Simulation summary

Compound  Case  Functional  Remark  Result
amorphous SiO2 with 4.1 OH per nm²  etch step (*O)3SiF + HCl(g) + H2O(g) → (*O)2SiClF + *OH + H2O(g) (HCl breaking the Si-O back bond, with H2O as the proton's relay), at the Si that starts bonded to F at 1.58, O at 1.60, O at 1.61 and O at 1.63 Å, whose 1.63 Å bond breaks, 1.45 nm² cell  transition-state theory on HSE06-D3(BJ)//r2SCAN+rVV10  r2SCAN+rVV10 missed its lab check on barriers; a lower path may exist; one patch of a glass that a learned potential made; one site of one small amorphous model; the reference surface relaxed to a lower form; the surface is metastable, as it has a lower form  log10 of the rate constant of crossing the barrier in s⁻¹ (from the adsorbed state, 25 °C) -7.1; log10 of the rate constant of crossing the barrier in s⁻¹ (from the adsorbed state, 250 °C) 1.5; log10 of the rate constant of crossing the barrier in s⁻¹ (from the adsorbed state, 600 °C) 6.0
single Ag atom on suspended pristine graphene, 2% biaxial tension applied  -  HSE06+rVV10 on r2SCAN+rVV10 geometries  not checked against measurements  barrier to pass through the sheet from where it lands 11.59 eV
two-atom system of uncharged Li and Na in free space  lowest electronic state found, spin-unrestricted  scalar-relativistic r2SCAN  -  expectation value of S² (0.25 Å apart) 2.00; expectation value of S² (0.3 Å apart) 2.00; expectation value of S² (0.35 Å apart) 2.00; expectation value of S² (0.4 Å apart) 2.00; expectation value of S² (0.45 Å apart) 0.00; expectation value of S² (0.5 Å apart) 0.00
bare Mo(110) surface  reaction Mo(NtBu)2(NMe2)2 → Mo(NtBu)(NMe2)2* + NtBu* (Mo(NtBu)2(NMe2)2 = bis(tert-butylimido)bis(dimethylamido)molybdenum) at a full inhibitor layer of 3-hexyne (bound by hexyne → C6H9* + ½ H2; 3.3 per nm²), 1.54 nm² cell, gas at 10 Pa  transition-state theory on rev-vdW-DF2//r2SCAN+rVV10  not checked against measurements; from a constrained structure, not a true saddle; its electronic state is in doubt; the final products' energy is unknown; with estimated vibrations  log10 of the net rate per site in s⁻¹, ignoring competing reactions (150 °C) -74.3; log10 of the net rate per site in s⁻¹, ignoring competing reactions (250 °C) -61.3; log10 of the net rate per site in s⁻¹, ignoring competing reactions (350 °C) -52.5